Simulation summary

| Crystal | Case | Method | Remark | Result |
|---|---|---|---|---|
| reaction (MeCp)* → cyclo[C(CH2)CHCHCHCH]* + H* on Rh(211) | - | rev-vdW-DF2 | not checked against measurements | reaction energy with each species adsorbed separately -0.31 eV |
| a-TiO2 slab with 4.1 surface OH per nm² | reaction MoCl5 → MoCl4* + Cl* at a full inhibitor layer of (dimethylamino)trimethylsilane (bound by SiMe3(NMe2) + H* → SiC3H9* + C2H7N; 3.4 per nm²), less one molecule per cell,, 1.46 nm² supercell | HSE06-D3(BJ)//r2SCAN+rVV10 | not checked against measurements; a product has no bond to the surface, and might desorb; one patch of a glass that a learned potential made | final-state energy with products adsorbed, relative to reactants at infinite separation -1.50 eV |
| CH3N(CH)CH* dissociation into CH3NCH* and CH* on the Al/Ir-terminated IrAl(110) surface | - | rev-vdW-DF2 | not checked against measurements | reaction energy with each species adsorbed separately 0.40 eV |
| model native oxide of W: a-WO3, 4.1 OH nm⁻² | reaction O-H* + HfI4 → O-HfI3* + HI, 1.46 nm² supercell | HSE06-D3(BJ)//r2SCAN+rVV10 | not checked against measurements; one patch of a glass that a learned potential made | final-state energy with products adsorbed, relative to reactants at infinite separation -1.61 eV; reaction energy from the separated reactants to the separated products -1.10 eV; reaction energy for desorption of the gaseous product 0.51 eV |
| a-Al2O3 slab with 7.2 surface OH per nm² | reaction MeSO3H → O3SMe* + H* (by O-H scission; MeSO3H = methanesulfonic acid), 1.11 nm² supercell | r2SCAN+rVV10 | not checked against measurements; one patch of a glass that a learned potential made; the slab has a lower form | final-state energy with products adsorbed, relative to reactants at infinite separation -1.65 eV |
| clean W(110) | reaction Mo(MeCp)(CO)2(NO) → O* + C8H7MoNO2* (Mo(MeCp)(CO)2(NO) = dicarbonyl(methylcyclopentadienyl)(nitrosyl)molybdenum) at a full inhibitor layer of bis(dimethylamino)dimethylsilane (bound by SiMe2(NMe2)2 → SiC4H12N* + C2H6N*; 1.3 per nm²), less one molecule per cell,, 1.48 nm² supercell | optB88-vdW//r2SCAN+rVV10 | not checked against measurements | final-state energy with products adsorbed, relative to reactants at infinite separation -9.77 eV |
| the reaction SiH3CH3* → SiH2CH3* + H* on Co/Si-terminated CoSi(100) | - | optB88-vdW//rev-vdW-DF2 | not checked against measurements | reaction energy with each species adsorbed separately -0.18 eV |
| clean Cu(111) | reaction triazole → C2H2N3* + H* (by N-H scission; triazole = 1,2,4-triazole), 0.88 nm² supercell | rev-vdW-DF2//r2SCAN+rVV10 | not checked against measurements | final-state energy with products adsorbed, relative to reactants at infinite separation -0.82 eV |
| Al(CH2CHCH2)I* dissociation into AlI* and CH2CHCH2* on the Al/Co-terminated CoAl(110) surface | - | optB88-vdW//rev-vdW-DF2 | this method puts whole depositions too far uphill | reaction energy with each species adsorbed separately -0.20 eV |
| the reaction CuCl* → Cu* + Cl* on Al-terminated θ-CuAl2(001) precovered with 15.7 Al per nm² | 1.46 nm² cell | optB88-vdW//rev-vdW-DF2 | this method puts whole depositions too far uphill; the surface itself rearranges; an adsorbed state may be short-lived; it may split as it lands | reaction energy with each species adsorbed separately -0.39 eV |
| reaction Ti(CH3CH(CH3)O)4* → Ti(CH3CH(CH3)O)3(CH3C(CH3)O)* + H* on Si-terminated C49-TiSi2(021) (axes a < c < b) | - | rev-vdW-DF2 | this method puts whole depositions too far uphill | reaction energy with each species adsorbed separately -0.39 eV |
| RuAl(110) with 1.0 F per square nanometre adsorbed on its terrace | etch step *AlF + *F → AlF2(g) (the Al is an adatom, and takes F from the terrace), 1.00 nm² surface cell | rev-vdW-DF2//r2SCAN+rVV10 | not checked against measurements; its electronic state is in doubt; r2SCAN+rVV10's magnetism here may be an artefact; the open-shell product is less sure | reaction energy to the separated products 2.71 eV; desorption energy of the gaseous reaction product 3.17 eV |
| amorphous Si3N4 with 4.3 NH2 and 4.3 NH per nm² | reaction [C5H7O2]* + Mo(cht)(CO)3 → [C5H7O2]Mo(cht)(CO)2* + CO (Mo(cht)(CO)3 = tricarbonyl(cycloheptatriene)molybdenum) at a full inhibitor layer of acetylacetone (enol) (bound by Hacac + NH2* → C5H7O2* + NH3; 3.4 per nm²), less one molecule per cell,, 1.16 nm² cell | HSE06-D3(BJ)//r2SCAN+rVV10 | not checked against measurements; its edge-sharing tetrahedra may be unusually reactive; one patch of a glass that a learned potential made; the slab has a lower form | final-state energy with products adsorbed, relative to reactants at infinite separation 0.37 eV; reaction energy from the separated reactants to the separated products 0.54 eV |
| Re(0001) with 8.6 O per nm² on its terrace | etch step *ReO2 + *O → ReO3(g) (the Re is an adatom, and takes O from the terrace), 1.05 nm² cell | RPBE//r2SCAN+rVV10 | not checked against measurements | ΔE_r for forming the adsorbed products, before they desorb 0.24 eV; ΔE_r to the lowest-energy adsorbed product found 0.14 eV |
| reaction Ru(cymene)(chd)* + O* → Ru(chd)* + cyclo[C(CH(CH3)2)CH(O)CHC(CH3)CHCH]* on Ru(0001) | chd: 1,3-cyclohexadiene, cymene: p-cymene | RPBE//rev-vdW-DF2 | this method puts whole depositions too far uphill | reaction energy with each species adsorbed separately -0.86 eV |
| surface reaction CH2OH* → HCHO* + H* on the Ni-terminated δ-Ni2Si(100) surface (axes b < a < c) | - | rev-vdW-DF2 | not checked against measurements | reaction energy with each species adsorbed separately -0.08 eV |